one adsorbed Zn atom on an Ir(100) substrate; GGA-PBEsol (remark: the same calculation in r2SCAN+rVV10 missed its lab check on barriers); hopping diffusion barrier in the easiest direction: 0.740 eV
lone O ad-atom directly on ZrN(100), with no layer in between; rev-vdW-DF2 (remark: the same calculation in r2SCAN+rVV10 missed its lab check on barriers; the program warned about an electronic state); hopping diffusion barrier in the easiest direction: 0.300 eV
one Al atom adsorbed on a monolayer of h-BN; HSE06//r2SCAN+rVV10 (remark: the same calculation in r2SCAN+rVV10 missed its lab check on barriers); hopping diffusion barrier in the easiest direction: 0.020 eV
a single H adatom on Pd(100); r2SCAN+rVV10 (remark: this method missed its lab check on barriers; the slab's magnetism may be an artefact); hopping diffusion barrier in the easiest direction: 0.038 eV
one adsorbed Ga atom on an Ru(101̄0) substrate; GGA-PBEsol (remark: the same calculation in r2SCAN+rVV10 missed its lab check on barriers); hopping diffusion barrier in the easiest direction: 0.358 eV
lone In ad-atom directly on RuAl(110), with no layer in between; r2SCAN+rVV10 (remark: this method missed its lab check on barriers; the program warned about an electronic state; the slab's magnetism may be an artefact); hopping diffusion barrier in the easiest direction: 0.379 eV; hopping diffusion barrier in the second easiest direction: 0.670 eV
one adsorbed Ti atom on an Ta(100) substrate; RPBE (remark: the same calculation in r2SCAN+rVV10 missed its lab check on barriers); hopping diffusion barrier in the easiest direction: 0.591 eV
single adatom of Co on the Rh(111) substrate capped with one pseudomorphic Ru layer; r2SCAN+rVV10 (remark: not checked against measurements; the program warned about an electronic state; the slab's magnetism may be an artefact; the added element's arrangement is assumed); hopping diffusion barrier in the easiest direction: 0.212 eV
single W adatom on I-covered Cu(111) (θ_I = 0.25 ML); GGA-PBEsol (remark: not checked against measurements; a lower site was missed; the adatom is only metastable, as it can enter the surface; the adatom is metastable, as it's lower once it enters or rearranges the surface; it may sink or react before it hops; functionals disagree on its spin; the added element's arrangement is assumed); hopping diffusion barrier in the easiest direction: 0.281 eV
isolated Ta adatom on Co(0001) under 1.5% biaxial tensile strain; RPBE (remark: not checked against measurements); hopping diffusion barrier in the easiest direction: 0.291 eV
isolated Ni adatom on Al(111) under 1.5% biaxial tensile strain; GGA-PBEsol (remark: not checked against measurements); hopping diffusion barrier in the easiest direction: 0.128 eV; barrier for exchange with a surface atom: 0.046 eV
isolated Cu atom adsorbed on the basal plane of single-layer 1T-PtS₂; HSE06//r2SCAN+rVV10 (remark: the same calculation in r2SCAN+rVV10 missed its lab check on barriers; the program warned about an electronic state; may depend on the cell and k-mesh); hopping diffusion barrier in the easiest direction: 0.213 eV